Simulation summary

pyrochlore Lu2V2O7 in Fd-3m, bands: r2scan | constrained RPA (on r2SCAN's bands without spin) | repulsion U in the frontier d bands by constrained RPA 3.4 eV | Hund's coupling J in the frontier d bands by constrained RPA 0.45 eV | ratio U/W of the frontier d bands by constrained RPA 2.51 | ratio of the cost of moving an electron between two ions to its orbitals' spread by hopping 2.45
vanadyl difluoride (VOF2) in #9, bands: r2scan | constrained RPA (on r2SCAN's bands without spin) | repulsion U in the frontier d bands by constrained RPA 3.1 eV | ratio U/W of the frontier d bands by constrained RPA 3.51 | ratio of the cost of moving an electron between two ions to its orbitals' spread by hopping 3.56